Zr₂AgAl (P4/mmm), neutral aluminum interstitial (Alᵢ), 32-atom simulation cell, with respect to the elemental phases
functional: PET-OMAD-S (machine-learned potential)
ΔEf: 1.88 eV

(100)-oriented W₅Ag₂ surface (C2/m), 9.2 Å slab
functional: r²SCAN+SOC
DOS within ~0.2 eV of EF: 0.584 states/eV per atom

KNa₇O₄ (P3m1)
functional: DFT-HSE06
remark: doubtful
hole eff. mass (directional harmonic avg.): 1.921 m_0

TaRhAl2 (P4/mmm), Ti substituting for Ta, 1 in 8
functional: DFT-HSE06
DOS within ~0.4 eV of EF: 0.239 states/eV per atom

MoPd2 (R-3m), (11-20) surface, 11.0 Å film
functional: DFT-PBEsol
surface energy σ: 2.14 J m⁻²

Mg2PtSn (P4/mmm), Al substituting for Pt, 1 in 8
functional: DFT-r2SCAN
substitutional energy: 1.89 eV

iron disilicide (Cmce)
functional: MACE-MPA-0 (machine-learned potential)
heat of formation: -0.43 eV per atom
experiment: formation enthalpy -18.6 kcal/mol, or -0.269 eV/atom (298 K)

Sr₃Ni₄Sb₄ (I4̄2m), lanthanum on the strontium site (La_Sr), 1/9 substitution
functional: DFT-PBEsol
substitutional energy: -0.24 eV

InAl₆N₇ (Imm2)
functional: DFT-r2SCAN
heat of formation: -1.36 eV per atom

Cs2CdSbH (P21/m)
functional: DFT-r2SCAN
shear modulus (VRH average): 6.55 GPa
polycrystalline Young's modulus (Hill): 16.91 GPa
Poisson's ratio (Voigt–Reuss–Hill average): 0.290
longitudinal wave velocity of the polycrystalline aggregate: 2.280 km/s
polycrystalline transverse sound velocity: 1.239 km/s
θD^el: 121.4 K

Al₂₁Si₂P₁₀As₉ (P1), intermediate pair
functional: DFT (LDA)
remark: doubtful: it includes the strain energy of another functional's geometry
pair binding energy (negative = bound): -0.062 eV

ZrSeTe (Cm), 2D sheet, 1 monolayer
functional: HSEsol
remark: doubtful: this k-mesh is coarse for a metal
ionization potential (IP): 5.16 eV

Ca2LaInSe4 (P2/m)
functional: SCAN
atomic volume: 28.5 Å³/atom

Ca₃Hf₂ZrAs₆ (C2/m), neutral hafnium vacancy defect (Vac_Hf), 36-atom simulation cell, with respect to the elemental phases
functional: MS-PBEl
remark: doubtful: it includes the strain energy of another functional's geometry
ΔEf: 5.51 eV

CsGaBr4 (Pnma), neutral Cs vacancy, 24-atom cell
functional: DFT-PBEsol
remark: doubtful
total spin magnetic moment of the cell: 0.311 μB
maximum local spin moment: 0.107 μB

rhombohedral barium titanium oxide, hydrogen on the oxygen site (H_O), 1/21 substitution
functional: DFT-HSE06
computed widest band gap in the vicinity of the Fermi level: 3.323 eV
computed E_LUMO − E_HOMO: 0.000 eV
experiment: undoped BaTiO3 (P4mm): band gap 3.25 eV